Calculations on Ca on Hf's site in monoclinic HfO2 [P21/c] (net spin 1 μB at charge -1 and 0 μB at charge -2) with r2SCAN (remark: one charge is never the lowest (negative U); from an extrapolated curve; such values missed their lab check) yield a relaxation energy (charge -1, from the geometry of charge -2) of 0.34 eV and a Huang Rhys factor (charge -1, from the geometry of charge -2) of 6.2.